formula, system, functional, remark, result
amorphous SiO₂ with a surface OH density of 4.1 nm⁻², "band of the antisymmetric Si-Cl stretch of Cl bonded to Si (mixed with the motion of the slab's own bonds; the higher in wavenumber of 2 such; one mode per cell) at the reacting site after the step O-H* + SiCl4 → O-SiCl3* + HCl, A_cell = 1.5 nm²", PBEsol, "not checked against measurements; one small patch, and a learned potential made the glass; the product may have lower forms; less sure, as it couples to atoms that were held", "integrated IR absorption intensity per cell, polarised along the surface normal 9.2 km/mol"
low-density amorphous InGaZnO₄ (5.24 g/cm³), "O atom (bonded to 3 Zn at 1.93 to 1.96 Å), melt-quench model no. 5, without defects", r2SCAN with semicore states, such values missed their lab check; a learned potential made the glass, electric quadrupole coupling constant C_Q of the O-17 nucleus -3.07 MHz